| Compound | Symmetry | System | Functional | Ionization potential [eV] |
|---|---|---|---|---|
| monoclinic Ba2LaO6Ta (010) | P21/c | O-terminated, with O and Ba2LaTaO2 beneath, from the bulk band edges | DFT-HSE06 | 6.4 |